- isolated Cu adatom at an Ta-alloyed A-type step edge on Cu(111) (Ta in alternate edge sites): r²SCAN+rVV10 (remark: the added element's arrangement is assumed) distance to the nearest Cu atom (at the step's foot) 2.35 Å, Bader charge (at the step's foot) -0.13 e, magnitude of its Hirshfeld spin moment (at the step's foot) 0.00 μB